Simulation summary

Task: estimate the LDA result for a sheet of VSSe (on the lattice of TiSSe) (remark: doubtful).
Answer: work function 5.34 eV

Task: estimate the r²SCAN result for a sheet of TiSTe (+1% biaxial strain in its plane).
Answer: work function 5.03 eV